First-principles data

crystal & symmetry & case & method & remark & result \\
\hline
Rh2CuSi & P4/mmm & Ga substituting for Si, 1 in 8 & HSEsol & - & electronic density of states near the Fermi level (within about 0.4 eV) 0.301 states/eV per atom \\
In2AsSb & Cm, monoclinic & - & HISS+SOC & doubtful: the k-mesh, or the interpolation on it, may be too coarse & calculated energy gap between occupied and unoccupied states 0.098 eV \\
Ti6Co5Cu & Immm, orthorhombic & - & r2SCAN meta-GGA & - & lowest zone-center optical phonon frequency (negative if imaginary) 88.25 cm-1 \\
OsHBr2Cl4 & C2/m, monoclinic & - & DFT-LDA & doubtful & atomic volume 19.8 A^3/atom \\
InGa4AlSb6 & Pm & neutral In-on-Ga antisite (site 1 of 4), 24-atom cell, from the pure elements & DFT (PBEsol) & - & formation energy E_f 0.17 eV \\
Ta2WN3 & P31m & - & DFT-LDA & doubtful: the cell's symmetry or starting geometry may have kept it from a lower structure & electronic density of states near the Fermi level (within about 0.4 eV) 0.525 states/eV per atom \\
Ag & - & substitutional Pb impurity (Pb(Ag)), 1 of 27 replaced & r2SCAN meta-GGA & doubtful & electronic density of states near the Fermi level (within about 0.4 eV) 0.268 states/eV per atom \\
SrI2 & Pbca, orthorhombic & substitutional Te impurity at the I site (Te(I)) (3-fold site), 1 of 16 replaced & HSE06 hybrid DFT & - & calculated largest eigenvalue gap in the neighborhood of the Fermi level 2.598 eV; calculated energy gap between occupied and unoccupied states 1.579 eV; net spin magnetic moment per cell 1 μB \\
Sr2Pd4Zn3Al & P-4m2, tetragonal & neutral Pd vacancy (V(Pd)) (site 1 of 3), periodic cell with 30 atoms & r2SCAN+rVV10 & - & electronic density of states near the Fermi level (within about 0.4 eV) 0.376 states/eV per atom \\
KCr3S5 & C2/m & neutral S vacancy (site 4 of 5), 36-atom cell, from the pure elements & MACE-MPA-0 (machine-learned potential) & not the ground state & formation energy E_f 2.24 eV \\
Mg3BN3 & P4/mmm, tetragonal & substitutional Cd impurity at the B site (Cd(B)), 1 of 4 replaced & DFT (PBEsol) & - & net spin magnetic moment per cell 1 μB; max. atomic spin moment ms 0.229 μB \\
RuPtP & - & (110) film, about 8 Å thick & HISS+SOC & - & WF 4.91 eV \\
W7MoN8 & P2, monoclinic & - & HSE03 & - & electronic density of states near the Fermi level (within about 0.4 eV) 0.446 states/eV per atom \\
InGaP2 & Cm, monoclinic & neutral Ga vacancy (V(Ga)) (site 2 of 2), 32-atom supercell, referenced to the pure elements & r2SCAN meta-GGA & - & formation energy E_f 4.86 eV \\
In6GaAs7 & Cm, monoclinic & substitutional Sn impurity at the In site (Sn(In)) (site 6 of 6), 1 of 18 replaced & rMS-RPBEl & doubtful: it includes the strain energy of another functional's geometry & energy of substitution 0.59 eV \\
(100) Sr2Cu surface & I4/mmm, tetragonal & 9.5 Å thin film & r2SCAN+D3(BJ) & - & surface energy per unit area 0.76 J/m2 \\
Zn7Se6Te & Imm2 & neutral Cu interstitial, 28-atom cell, from the pure elements & rev-vdW-DF2 & doubtful: it includes the strain energy of another functional's geometry & formation energy E_f 2.37 eV \\
SrGeF6 & R-3, rhombohedral & neutral F vacancy (V(F)), periodic cell with 32 atoms & DD-PBE0 & doubtful & calculated largest eigenvalue gap in the neighborhood of the Fermi level 5.680 eV \\
Mg5Y & R32 & neutral Mg vacancy (next to 10 Mg and 2 Y), 24-atom cell, Mg-rich & DFT-LDA & doubtful: it includes the strain energy of another functional's geometry & formation energy E_f 1.04 eV \\
(010) ZrNbNiP surface & P21/m, monoclinic & 3.6 Å thin film & r2SCAN+rVV10 & - & electronic density of states near the Fermi level (within about 0.2 eV) 0.713 states/eV per atom \\
VMo4GeSi2 & I4/mcm & - & DFT (PBEsol) & - & lowest zone-center optical phonon frequency (negative if imaginary) 130.1 cm-1 \\
Rb2K4Tl2SeCl7 & P1, triclinic & distant dopant pair & r2SCAN+D3(BJ)-ATM & doubtful: it includes the strain energy of another functional's geometry & energy change ΔE on forming the pair from isolated defects -1.665 eV \\
Zr2Co & I4/mcm, tetragonal & - & DFT (PBEsol) & - & electronic density of states near the Fermi level (within about 0.4 eV) 1.170 states/eV per atom; arithmetic mean of the Voigt and Reuss shear moduli 26.75 GPa; Young's modulus (Voigt–Reuss–Hill average) 74.78 GPa; C11 177.7 GPa; C12 154.4 GPa; C13 80.25 GPa \\
(010) NaO surface & Immm, orthorhombic & 12.1 Å thin film & HSE06 hybrid DFT & - & surface energy per unit area 0.51 J/m2 \\